crystal  space group  case  method  remark  result
C16H4Cl4N4  #2  6 GPa  HSE06+D3  -  calculated smallest direct gap 2.225 eV
CuPt-ordered GaP0.5As0.5  -  1.5 GPa  r2SCAN meta-GGA  doubtful  mean electron mass 0.15 electron masses
RhCo4Ir3  #99  -  DFT (PBEsol)  -  volume 12.2 Å³ per atom
Ta3TiV2Pt2  I4mm  -  DFT-LDA  doubtful: it includes the strain energy of another functional's geometry  energy of formation -0.36 eV per atom
Co2As  I4/mmm  -  HSEsol  -  elastic Debye temperature 507.6 K
ZrSc4S  #15  -  r2SCAN meta-GGA  -  energy of formation -0.64 eV per atom
CsPbCO3H  P-6m2  at 3 GPa  DFT-LDA  -  volume 15.8 Å³ per atom
ordered ZnS0.5Se0.5  #122  -  AM05  -  energy of formation -0.71 eV per atom
CdBa2Se2F2  #115  +2.4% shear deformation between [100] and [001]  r2SCAN meta-GGA  -  onset of strong absorption (10 per μm) 3.491 eV; reflectance at 589 nm 16.23 %; refractive index at 589 nm 2.350; extinction coefficient at 589 nm 0.000; refractive index at 193 nm 1.711; extinction coefficient at 193 nm 1.281
Mg5CuNi2O8  P4/mmm  -  r2SCAN+rVV10  doubtful  volume 9.1 Å³ per atom
Mg2CdS2Te  Cmc21  -  HSE06 hybrid DFT  -  volume 26.5 Å³ per atom
Ti2W3Si2C7  #160  -2% [0001] uniaxial strain  r2SCAN meta-GGA  -  volume 12.2 Å³ per atom
AlIrTiCa  #93  -  PET-OMAD-S (machine-learned potential)  -  bulk modulus 113 GPa
GeSi2O6  #21  (001) in-plane biaxial strain of -0.8%  PET-OMAD-S (machine-learned potential)  -  volume 14.6 Å³ per atom
Ir4MnY2As3  #115  -  SevenNet-l3i5 (machine-learned potential)  not the ground state; doubtful: it relaxed to a cell whose proportions differ from the given one's by over 8%  shear modulus (Hill average) 39.62 GPa; Young's modulus (Hill average) 109.0 GPa; elastic constant C11 179.8 GPa; elastic constant C12 117.4 GPa; elastic constant C13 122.3 GPa; elastic constant C33 240.4 GPa
IrS2  Pa-3  -  HSE06 hybrid DFT  -  density of states within about 0.4 eV of the Fermi level 0.577 states/eV per atom; shear modulus (Hill average) 98.83 GPa; Young's modulus (Hill average) 253.2 GPa; elastic constant C11 316.4 GPa; elastic constant C12 131.2 GPa; elastic constant C44 103.2 GPa